{"formula": "alpha-NaOH", "case": "-1.5% uniaxial strain along [010]", "xc": "LDA", "computed band-gap energy [eV]": 2.67}
{"formula": "Mg7Ti", "sg": "#187", "case": "-0.75% biaxial strain in the (0001) plane", "xc": "SevenNet-l3i5 (machine-learned potential)", "energy relative to the unstrained structure [meV per atom]": 0.623, "avg. in-plane stress (+ = tension) [GPa]": -0.612}
{"formula": "HfSi5N8", "sg": "#6", "xc": "LDA", "reciprocal of the direction-averaged inverse hole effective mass [m_e]": 1.225}
{"formula": "FeCo2Ni", "sg": "#123", "case": "+1.2% biaxial strain in the (001) plane", "xc": "PBEsol", "volume per atom [A^3/atom]": 10.7}
{"formula": "AlH3", "sg": "#167", "xc": "PBE", "remark": "doubtful", "reciprocal of the direction-averaged inverse hole effective mass [m_e]": 2.416}
{"formula": "HfZr2TiO8", "sg": "#25", "xc": "PBEsol", "cell length a [Å]": 3.543, "cell length b [Å]": 4.989, "unit cell dimension c [Å]": 7.029, "ρ [g/cm3]": 7.173, "nearest-neighbor distance averaged over all atoms [Å]": 2.129}
{"formula": "La2ScInO6", "sg": "#123", "xc": "MACE-MPA-0 (machine-learned potential)", "remark": "without LO-TO splitting", "ω_max(Γ) [cm-1]": 756}
{"formula": "BaHfGe2Cl", "sg": "#9", "case": "+1.2% uniaxial strain along [100]", "xc": "PET-MAD-S 1.6 (machine-learned potential)", "energy relative to the unstrained structure [meV per atom]": 0.595, "applied uniaxial stress (σ > 0 for tension) [GPa]": 0.648}
{"formula": "PbSn9", "sg": "#5", "xc": "r2SCAN", "volume per atom [A^3/atom]": 28.1}
{"formula": "Zn4CdSeTe4", "sg": "#99", "xc": "PBE", "volume per atom [A^3/atom]": 31.3}
{"formula": "Ni3Fe", "sg": "Pmmn", "case": "+3% shear strain between [100] and [001]", "xc": "PW91", "computed band-gap energy [eV]": 0.00}
{"formula": "MgAg2", "sg": "Immm", "xc": "PBE+D3(BJ)", "computed band-gap energy [eV]": 0.00}